DFT results

Compound & Case & Theory & Remark & Initial-state O 1s binding-energy shift (relative to its element's mean in the defect-free film) [eV] & Initial-state O 1s binding-energy shift (relative to the same atom without the defect) [eV] \\
\hline
amorphous InGaZnO4 & O atom (bonded to 1 In, 1 Ga and 1 Zn; 3.65 Å from the defect) at an O vacancy holding one H (charge -1; as H on metal; the missing O was bonded to 2 In, 1 Ga and 1 Zn; nearest metals Zn at 1.6 Å, Ga at 2.2 Å, In at 2.4 Å, Ga at 3.1 Å and In at 3.3 Å) & DFT (r2SCAN) & not checked against measurements; a learned potential made the glass; metals trap two of the electrons, and in HSE06 such forms are almost never as stable as charge +1; without the cell's charged background, about 0.2 eV higher per unit of positive charge; with the core hole its sign may differ & -0.28 & -0.01 \\